Simulation summary

non-crystalline InGaZnO4, O atom (bonded to 1 In, 1 Ga and 2 Zn at 1.87 to 2.18 Å), pristine structure from quench run 5 | DFT (r2SCAN) (remark: such values missed their lab check; a learned potential made the glass) | ¹⁷O quadrupole coupling constant (C_Q): -1.75 MHz | η (EFG): 0.88